Computed values

When hexagonal yttrium disilicide (+3.6% uniaxial strain along [1-100], other dimensions held) is calculated with DFT (LDA) (remark: doubtful), the energy relative to the unstrained structure is 6.706 meV per atom.
We ran PET-MAD-S 1.6+D3(BJ) (machine-learned potential) on Ca3SeC3 (Cmmm, orthorhombic) (+0.5% uniaxial strain along [010]) and found that its energy relative to the unstrained structure is 0.295 meV per atom and its σ (uniaxial, tension positive) is 0.880 GPa.
When ordered ZnS0.6Te0.4 (C2, monoclinic) (-1.5% uniaxial strain along [010]) is calculated with DFT-PBEsol, the energy relative to the unstrained structure is 0.789 meV per atom and the σ (uniaxial, tension positive) is -0.741 GPa.
We ran PBEsol+D3 on Ga3AlPAs3 (Pmm2, orthorhombic) (+1.5% uniaxial strain along [010], other dimensions held) and found that its energy relative to the unstrained structure is 2.277 meV per atom and its σ (uniaxial, tension positive) is 2.046 GPa.
We ran PET-OMAD-S (machine-learned potential) on Nb2Co (I4/mcm, tetragonal) (+3% biaxial strain in the (110) plane, other dimensions held) and found that its energy relative to the unstrained structure is 30.69 meV per atom and its average in-plane normal stress (+ tensile, − compressive) is 10.28 GPa.
We ran PET-MAD-S 1.6 (machine-learned potential) on Ga2Te5 (I4/m) (-2.4% biaxial strain in the (001) plane) and found that its energy relative to the unstrained structure is 4.660 meV per atom and its average in-plane normal stress (+ tensile, − compressive) is -1.053 GPa.
When NbSiP (P4/nmm, tetragonal) (+1.5% shear strain between [001] and [110]) is calculated with PET-OMAD-S (machine-learned potential), the energy relative to the unstrained structure is 1.012 meV per atom and the tangential stress is 1.409 GPa.
When KSrRhF6 (P312) (+1.5% biaxial strain in the (11-20) plane, other dimensions held) is calculated with SevenNet-l3i5 (machine-learned potential), the energy relative to the unstrained structure is 2.373 meV per atom and the average in-plane normal stress (+ tensile, − compressive) is 1.427 GPa.
We ran PET-OMat-S (machine-learned potential) on Ti3Ag (Pm-3n, cubic) (-3% biaxial strain in the (001) plane) and found that its energy relative to the unstrained structure is 24.10 meV per atom and its average in-plane normal stress (+ tensile, − compressive) is -7.690 GPa.
We ran rigid-ion Morse (force field) on CaSnO3 (R-3) (-2% biaxial strain in the (0001) plane) and found that its energy relative to the unstrained structure is 9.343 meV per atom and its average in-plane normal stress (+ tensile, − compressive) is -5.690 GPa.
We ran MACE-MPA-0+D3(BJ) (machine-learned potential) on Ga3NP2 (Imm2, orthorhombic) (+1.6% biaxial strain in the (001) plane) and found that its energy relative to the unstrained structure is 2.801 meV per atom and its average in-plane normal stress (+ tensile, − compressive) is 1.654 GPa.
We ran revTPSS on Al4P3As (P-4m2) (+1.6% uniaxial strain along [100], other dimensions held) and found that its energy relative to the unstrained structure is 2.499 meV per atom and its σ (uniaxial, tension positive) is 2.369 GPa.
When PtIr2Cu3 (P-6m2, hexagonal) (+0.75% biaxial strain in the (0001) plane) is calculated with MACE-MPA-0 (machine-learned potential), the energy relative to the unstrained structure is 2.189 meV per atom and the average in-plane normal stress (+ tensile, − compressive) is 3.384 GPa.
When MgZn2S3 (P3m1, trigonal) (+0.5% biaxial strain in the (0001) plane) is calculated with PET-OMat-S (machine-learned potential), the energy relative to the unstrained structure is 0.419 meV per atom and the average in-plane normal stress (+ tensile, − compressive) is 0.633 GPa.
When MgAgCl3 (R-3) (+4.5% biaxial strain in the (0001) plane) is calculated with DFT-PBEsol, the energy relative to the unstrained structure is 8.328 meV per atom and the average in-plane normal stress (+ tensile, − compressive) is 2.719 GPa.
We ran DFT (r2SCAN) on Mg2Hg2SSe3 (P3m1, trigonal) (-3% biaxial strain in the (10-10) plane, other dimensions held) and found that its energy relative to the unstrained structure is 18.29 meV per atom and its average in-plane normal stress (+ tensile, − compressive) is -3.829 GPa.
We ran SG4 on BaMg2O3 (Immm, orthorhombic) (+0.8% biaxial strain in the (100) plane) and found that its energy relative to the unstrained structure is 0.821 meV per atom and its average in-plane normal stress (+ tensile, − compressive) is 1.434 GPa.
We ran DFT-PBEsol on monoclinic WO3 (P21/c) (-1% uniaxial strain along [100]) and found that its energy relative to the unstrained structure is -0.046 meV per atom and its σ (uniaxial, tension positive) is -0.020 GPa.
When La2PtCu (Amm2, orthorhombic) (-3.6% biaxial strain in the (100) plane, other dimensions held) is calculated with MACE-MPA-0 (machine-learned potential), the energy relative to the unstrained structure is 25.12 meV per atom and the average in-plane normal stress (+ tensile, − compressive) is -4.824 GPa.
When GaAl2P2As (P3m1) (+1% uniaxial strain along [11-20]) is calculated with DFT-PBEsol, the energy relative to the unstrained structure is 0.749 meV per atom and the σ (uniaxial, tension positive) is 1.178 GPa.
We ran rVV10 on alpha-Bi2SeO5 (Aem2) (+4.5% biaxial strain in the (001) plane) and found that its energy relative to the unstrained structure is 15.03 meV per atom and its average in-plane normal stress (+ tensile, − compressive) is 2.823 GPa.
We ran DFT (r2SCAN) on lithium niobite (LiNbO2) (P63/mmc, hexagonal) (-1% biaxial strain in the (10-10) plane) and found that its energy relative to the unstrained structure is 2.249 meV per atom and its average in-plane normal stress (+ tensile, − compressive) is -3.861 GPa.
We ran N12 on ordered Mg0.75Zn0.25O (Pm-3m, cubic) (+1% biaxial strain in the (001) plane) and found that its energy relative to the unstrained structure is 1.500 meV per atom and its average in-plane normal stress (+ tensile, − compressive) is 2.905 GPa.
We ran Tersoff (force field) on wurtzite beryllium oxide (P63mc, hexagonal) (+1% biaxial strain in the (10-10) plane) and found that its energy relative to the unstrained structure is 2.349 meV per atom and its average in-plane normal stress (+ tensile, − compressive) is 5.006 GPa.
When alpha-AgGaO2 (R-3m) (-1% biaxial strain in the (0001) plane) is calculated with vdW-DF-C09, the energy relative to the unstrained structure is 2.362 meV per atom and the average in-plane normal stress (+ tensile, − compressive) is -3.116 GPa.
We ran PET-OMAD-S (machine-learned potential) on EuGe2-type barium disilicide (+0.75% biaxial strain in the (0001) plane) and found that its energy relative to the unstrained structure is 1.040 meV per atom and its average in-plane normal stress (+ tensile, − compressive) is 0.880 GPa.
When Cu4Sn (I4/m, tetragonal) (+1.6% biaxial strain in the (001) plane) is calculated with PET-MAD-S 1.6 (machine-learned potential), the energy relative to the unstrained structure is 0.766 meV per atom and the average in-plane normal stress (+ tensile, − compressive) is 0.374 GPa.
When magnesium metastannate (MgSnO3) (P21/m, monoclinic) (-2.4% uniaxial strain along [010]) is calculated with DFT-PBEsol, the energy relative to the unstrained structure is 5.105 meV per atom and the σ (uniaxial, tension positive) is -5.239 GPa.
We ran PET-OMat-S (machine-learned potential) on ordered MgTe0.25Se0.75 (Pm-3m, cubic) (-2% biaxial strain in the (111) plane) and found that its energy relative to the unstrained structure is 6.802 meV per atom and its average in-plane normal stress (+ tensile, − compressive) is -2.504 GPa.
We ran LCBOP (force field) on carbon (C) (Fd-3m, cubic) (+3% shear strain between [110] and [001]) and found that its energy relative to the unstrained structure is 9.773 meV per atom and its tangential stress is 19.28 GPa.
We ran rVV10 on Pb2CdI6 (P-31m, trigonal) (-1.5% biaxial strain in the (0001) plane) and found that its energy relative to the unstrained structure is 1.847 meV per atom and its average in-plane normal stress (+ tensile, − compressive) is -0.489 GPa.
We ran DFT-PBEsol on α-Al4SiC4 (+3% uniaxial strain along [1-100]) and found that its energy relative to the unstrained structure is 9.568 meV per atom and its σ (uniaxial, tension positive) is 9.003 GPa.